Calculated properties

gaseous NbS2⁻, triplet, anion of: niobium disulfide
functional: ωB97X-D3(BJ)
energy of zero-point vibrations: 0.072 eV

gaseous ZrCl(OMe)2⁺, singlet, cation of: chlorodimethoxozirconium
functional: ωB97X-D3(BJ)
energy of zero-point vibrations: 2.332 eV

gaseous Cd(OH)2, name: dihydroxocadmium
functional: ωB97X-D3(BJ)
energy of zero-point vibrations: 0.685 eV
min. harmonic vib. freq.: 135 1/cm
highest harmonic vibrational frequency: 3901 1/cm

gaseous MoCl2(NCMe)⁻, quartet, anion of: (acetonitrile)dichloromolybdenum
functional: ωB97X-D3(BJ)
remark: a ground state's spin is unsure
energy of zero-point vibrations: 1.321 eV

gaseous SnCp2⁻, doublet, rearranged, anion of: bis(cyclopentadienyl)tin
functional: ωB97X-D3(BJ)
energy of zero-point vibrations: 4.471 eV

gaseous SnCl3(OiPr)⁺, doublet, cation of: trichloro(isopropoxo)tin
functional: ωB97X-D3(BJ)
remark: the ion is at best metastable
energy of zero-point vibrations: 2.721 eV

gaseous NCO, name: the neutral radical of the isocyanato ligand
functional: ωB97X-D3(BJ)
energy of zero-point vibrations: 0.278 eV

gaseous Si(allyl)F3⁺, doublet, cation of: (allyl)trifluorosilane
functional: ωB97X-D3(BJ)
energy of zero-point vibrations: 2.164 eV

gaseous Rh(acac)(C4H6)⁻, doublet, anion of: (acetylacetonato)(butadiene)rhodium
functional: ωB97X-D3(BJ)
energy of zero-point vibrations: 5.397 eV

gaseous BMe2(OCH2CF3)⁺, doublet, cation of: dimethyl(2,2,2-trifluoroethoxy)borane
functional: ωB97X-D3(BJ)
energy of zero-point vibrations: 3.364 eV

gaseous N2H, name: diazenyl radical
functional: ωB97X-D3(BJ)
remark: the neutral has a lower form
energy of zero-point vibrations: 0.370 eV

gaseous Ge(OMe)4, name: tetramethoxygermane
functional: ωB97X-D3(BJ)
energy of zero-point vibrations: 4.623 eV

gaseous Si(CH2tBu)F3⁺, doublet, in loosely held pieces, cation of: trifluoro(neopentyl)silane
functional: ωB97X-D3(BJ)
energy of zero-point vibrations: 4.127 eV

gaseous Hf(SiH3)Cl3⁻, doublet, anion of: trichloro(silyl)hafnium
functional: ωB97X-D3(BJ)
energy of zero-point vibrations: 0.722 eV
min. harmonic vib. freq.: 47 1/cm
highest harmonic vibrational frequency: 2119 1/cm

gaseous P(OH)3⁻, doublet, in loosely held pieces, anion of: trihydroxyphosphine
functional: ωB97X-D3(BJ)
energy of zero-point vibrations: 1.123 eV
min. harmonic vib. freq.: 38 1/cm
highest harmonic vibrational frequency: 3901 1/cm

gaseous BiBr3, name: bismuth tribromide
functional: ωB97X-D3(BJ)
energy of zero-point vibrations: 0.059 eV